DFT results

## rhombohedral Bi2Te2S (R-3m)
the study of doping limits (r2SCAN+rVV10, against HSE06's band edges) results
n-type doping limit (E_CBM − E_F): -0.28 eV
p-type Fermi-level pinning energy above the valence-band maximum: -0.10 eV

## orthorhombic K2LiAlP2 (Ibam)
the study of doping limits (r2SCAN, against HSE06's band edges) results
n-type doping limit (E_CBM − E_F): 0.40 eV
p-type Fermi-level pinning energy above the valence-band maximum: -0.01 eV

## cubic Zn3BeTe4 (P-43m)
the study of doping limits (r2SCAN+rVV10, against HSE06's band edges) results
n-type doping limit (E_CBM − E_F): 1.056 eV
p-type Fermi-level pinning energy above the valence-band maximum: -0.69 eV

## cubic MgTe (magnesium telluride) (F-43m)
the study of doping limits (r2SCAN+rVV10, against HSE06's band edges) results
n-type doping limit (E_CBM − E_F): -0.04 eV
p-type Fermi-level pinning energy above the valence-band maximum: 0.31 eV

## orthorhombic La2MgO4 (Cmce)
the study of doping limits (r2SCAN, against HSE06's band edges) results
n-type doping limit (E_CBM − E_F): -0.18 eV
p-type Fermi-level pinning energy above the valence-band maximum: 0.72 eV

## chalcopyrite CuGaS2 (I-42d)
the study of doping limits (r2SCAN+rVV10, against HSE06's band edges) results
n-type doping limit (E_CBM − E_F): 0.77 eV
p-type Fermi-level pinning energy above the valence-band maximum: -0.35 eV

## HfSeS (P3m1)
the study of doping limits (r2SCAN+rVV10, against HSE06's band edges) results
n-type doping limit (E_CBM − E_F): -0.92 eV

## Mg3BeSe4 (I-42m)
the study of doping limits (r2SCAN+rVV10, against HSE06's band edges) results
n-type doping limit (E_CBM − E_F): 0.30 eV
p-type Fermi-level pinning energy above the valence-band maximum: 0.18 eV

## BaAg2SiSe4 (I-42m)
the study of doping limits (r2SCAN+rVV10, against HSE06's band edges) results
n-type doping limit (E_CBM − E_F): 0.95 eV

## orthorhombic Sm2Te3 (samarium sesquitelluride) (Pnma)
the study of doping limits (r2SCAN, against HSE06's band edges) results
n-type doping limit (E_CBM − E_F): -1.14 eV
p-type Fermi-level pinning energy above the valence-band maximum: -0.38 eV

## tetragonal MgGa2SnN4 (I-42m)
the study of doping limits (r2SCAN, against HSE06's band edges) results
n-type doping limit (E_CBM − E_F): 0.24 eV
p-type Fermi-level pinning energy above the valence-band maximum: 1.48 eV

## tetragonal BaGe2P2 (P42mc)
the study of doping limits (r2SCAN, against HSE06's band edges) results
n-type doping limit (E_CBM − E_F): -0.05 eV
p-type Fermi-level pinning energy above the valence-band maximum: -0.08 eV

## rhombohedral As2Te2S (R-3m)
the study of doping limits (r2SCAN+rVV10, against HSE06's band edges) results
n-type doping limit (E_CBM − E_F): 0.42 eV
p-type Fermi-level pinning energy above the valence-band maximum: 0.17 eV

## HgGaSbTe (R3m)
the study of doping limits (r2SCAN+rVV10, against HSE06's band edges) results
n-type doping limit (E_CBM − E_F): -0.34 eV
p-type Fermi-level pinning energy above the valence-band maximum: 0.17 eV
lower of the two doping limits, each measured into the gap from its band edge: -0.34 eV

## brownmillerite Sr2In2O5 (Ima2)
the study of doping limits (r2SCAN, against HSE06's band edges) results
n-type doping limit (E_CBM − E_F): -0.47 eV
p-type Fermi-level pinning energy above the valence-band maximum: 0.17 eV
lower of the two doping limits, each measured into the gap from its band edge: -0.47 eV

## cubic In3AlP4 (P-43m)
the study of doping limits (r2SCAN, against HSE06's band edges) results
n-type doping limit (E_CBM − E_F): -0.449 eV
p-type Fermi-level pinning energy above the valence-band maximum: -0.15 eV

## tetragonal SrAl2Te4 (I422)
the study of doping limits (r2SCAN, against HSE06's band edges) results
n-type doping limit (E_CBM − E_F): 0.27 eV
p-type Fermi-level pinning energy above the valence-band maximum: 0.35 eV
lower of the two doping limits, each measured into the gap from its band edge: 0.27 eV

## monoclinic BiSc3S6 (P21/m)
the study of doping limits (r2SCAN+rVV10, against HSE06's band edges) results
n-type doping limit (E_CBM − E_F): 0.77 eV
p-type Fermi-level pinning energy above the valence-band maximum: 0.33 eV
larger of the n-type and p-type doping limits: 0.77 eV

## monoclinic Ti7SiO16 (Pc)
the study of doping limits (r2SCAN, against HSE06's band edges) results
n-type doping limit (E_CBM − E_F): -0.31 eV
p-type Fermi-level pinning energy above the valence-band maximum: 1.76 eV

## cubic Na2O (sodium monoxide) (Fm-3m)
the study of doping limits (r2SCAN, against HSE06's band edges) results
n-type doping limit (E_CBM − E_F): -0.47 eV
p-type Fermi-level pinning energy above the valence-band maximum: 0.05 eV

## tetragonal BaHfN2 (P4/nmm)
the study of doping limits (r2SCAN, against HSE06's band edges) results
n-type doping limit (E_CBM − E_F): -0.83 eV
p-type Fermi-level pinning energy above the valence-band maximum: 0.33 eV
larger of the n-type and p-type doping limits: 0.33 eV

## chalcopyrite CuAlS2 (I-42d)
the study of doping limits (r2SCAN, against HSE06's band edges) results
n-type doping limit (E_CBM − E_F): 1.48 eV
p-type Fermi-level pinning energy above the valence-band maximum: -0.28 eV
larger of the n-type and p-type doping limits: 1.48 eV

## monoclinic HfSe2IBr (C2)
the study of doping limits (r2SCAN+rVV10, against HSE06's band edges) results
n-type doping limit (E_CBM − E_F): 0.33 eV

## chalcopyrite magnesium germanium diarsenide
the study of doping limits (r2SCAN+rVV10, against HSE06's band edges) results
n-type doping limit (E_CBM − E_F): 0.17 eV
p-type Fermi-level pinning energy above the valence-band maximum: 0.14 eV